DFT results

rhombohedral AuGePSe in R3m by WC => theoretical bandgap energy 0.00 eV
tetragonal CsMg4SbBi2 in P4/mmm by DFT-LDA (remark: doubtful) => conduction-band effective mass 0.27 m₀